Substitutional Al on the Mn site (AlMn) in MnNa2Se4Sn (I-4) (site fraction 1/4) was studied in DFT (r2SCAN), where its lattice constant a equals 6.827 Å, its lattice constant c equals 9.823 Å, its average of the 4 shortest interatomic distances from the doping site equals 2.387 Å and its volume change per atom equals -1.895 %.
Within hybrid DFT (HSE06), Br substituting for I (5-fold site) in Li2MgI4 (Cmmm) (1 in 16) is found to have a lattice constant a of 8.482 Å, a cell length b of 12.00 Å, a lattice constant c of 4.185 Å, an average of the 5 shortest interatomic distances from the doping site of 2.829 Å and a volume change per atom of -1.388 %.